Crystal & Symmetry & Case & Theory & Density of states N(E) averaged over approximately EF ± 0.4 eV [states/eV per atom] \\
\hline
orthorhombic VAl2 & Fddd & point defect Ge_Al (next to 8 Al and 4 V), 1-in-32 replacement & optPBE-vdW & 0.675 \\